Computed values

At the r²SCAN level, HoIrIn (No. 189) (remark: 4f levels left out) shows a theoretical energy gap of 0.00 eV. At the r²SCAN level, V₄C₂P (No. 63) shows a worst-axis resistivity scaling figure of merit ρ_0 × λ of 18.8 ×10⁻¹⁶ Ω m². At the r²SCAN level, LiPuZrS₄ (No. 74) shows a net spin moment of 0.71 μ_B/atom. At the r2SCAN+rVV10 level, CsNa₂Cd₂Cl₇ (No. 139) shows a ΔE(VB1–VB2) of 0.00 eV. At the r²SCAN level, Rh₅CuZn₂B₂ (No. 127) shows an occupation n_4d per Rh atom of 8.4, a DOS-weighted average of E − E_F over occupied Rh 4d states of -2.73 eV, an occupation n_3d per Cu atom of 9.7, a DOS-weighted average of E − E_F over occupied Cu 3d states of -2.55 eV, an occupation n_3d per Zn atom of 10 and a DOS-weighted average of E − E_F over occupied Zn 3d states of -7.08 eV. According to r²SCAN, CaMgIn₆ (No. 123) has a shear modulus μ of 11.2 GPa, an E of 31.0 GPa, a lateral contraction ratio ν of 0.38, a mass per unit volume of 6.23 g/cc, a bulk modulus B of 42.8 GPa and a universal anisotropy factor A_U of 0.78. At the HSE06 level, BaSrMnWO₆ (No. 216) shows a theoretical smallest direct gap of 3.03 eV and a theoretical band gap in the presence of spin-orbit coupling of 3.00 eV. According to r2SCAN+rVV10, RbTaOI₄ (No. 5) has an average volume per atom of 33.4 Å^3/atom. At the r²SCAN level, La2UO6 (Immm) shows a conduction-band effective mass along a of 1.6 m₀. At the r²SCAN level, LaAu₃Al₂ (No. 63) shows a formation energy per atom of -0.75 eV/atom. According to r²SCAN, Sr2Zn3Ga4Sn (P-4m2) has a small-sphere absorption in water over the 400–700 nm range of 11 μm²/μm³ and a small-sphere absorption in water over the 700–1350 nm range of 5.4 μm²/μm³. At the r2SCAN+rVV10 level, Rb₂Pt(SeO₃)₂ (No. 12) shows an electron mass parallel to the b-axis of 1.4 m₀, an electron effective mass along a direction 17° from [001] of 1.6 m₀ and a conduction-band effective mass 17° off the bc-plane normal of 5.4 m₀.